DFT results

At the PBE, for the best-conducting or the mean polarisation level, CaIn4Sn3 (P4/mmm, No. 123) (wavelength: 532, thickness: 10) shows an energy ħω_pl of the lowest plasma resonance (highest-conductivity or mean polarisation) of 11.60 eV.

At the r²SCAN+rVV10, for the best-conducting or the mean polarisation level, PbSnTe4 (P3m1, No. 156) (remark: above a zero of ε1 at 5.92 eV that is too damped to count) shows an energy ħω_pl of the lowest plasma resonance (highest-conductivity or mean polarisation) of 15.98 eV.

According to r²SCAN, for the best-conducting or the mean polarisation, Th3Si2 (P4/mbm, No. 127) (remark: above a zero of ε1 at 1.00 eV that is too damped to count) has an energy ħω_pl of the lowest plasma resonance (highest-conductivity or mean polarisation) of 14.70 eV.

According to r²SCAN, for the best-conducting or the mean polarisation, MgPd4In2Si (P4/mmm) (remark: above a zero of ε1 at 2.77 eV that is too damped to count) has an energy ħω_pl of the lowest plasma resonance (highest-conductivity or mean polarisation) of 14.60 eV.

According to r²SCAN, for the best-conducting or the mean polarisation, PdPtAl2 (Fm-3m, No. 225) (remark: above a zero of ε1 at 2.38 eV that is too damped to count) has an energy ħω_pl of the lowest plasma resonance (highest-conductivity or mean polarisation) of 19.27 eV.

At the r²SCAN+rVV10, for the best-conducting or the mean polarisation level, Cs2Pd3Bi3 (P-6m2, No. 187) (wavelength: 633, thickness: 10) shows an energy ħω_pl of the lowest plasma resonance (highest-conductivity or mean polarisation) of 2.12 eV.

At the r²SCAN, for the best-conducting or the mean polarisation level, K2Li7Au (Amm2, No. 38) shows an energy ħω_pl of the lowest plasma resonance (highest-conductivity or mean polarisation) of 4.56 eV.

According to r²SCAN, for the best-conducting or the mean polarisation, KHfSe2 (R-3m, No. 166) (wavelength: 633, thickness: 10) has an energy ħω_pl of the lowest plasma resonance (highest-conductivity or mean polarisation) of 1.68 eV and a photon energy at which the imaginary part of the interband dielectric function reaches 1 (highest-conductivity polarization or polarization average) of 1.99 eV.

At the r²SCAN+rVV10, for the best-conducting or the mean polarisation level, Cu4Te4I (Immm, No. 71) shows an energy ħω_pl of the lowest plasma resonance (highest-conductivity or mean polarisation) of 17.00 eV.

According to r²SCAN, for the best-conducting or the mean polarisation, KCu2S2 (P-3m1, No. 164) has an energy ħω_pl of the lowest plasma resonance (highest-conductivity or mean polarisation) of 1.73 eV.

According to r²SCAN+rVV10, for the best-conducting or the mean polarisation, CaMgC3P (R-3m, No. 166) has an energy ħω_pl of the lowest plasma resonance (highest-conductivity or mean polarisation) of 8.65 eV.

At the r²SCAN, for the best-conducting or the mean polarisation level, SrMg3Tl (I4mm, No. 107) shows an energy ħω_pl of the lowest plasma resonance (highest-conductivity or mean polarisation) of 10.34 eV.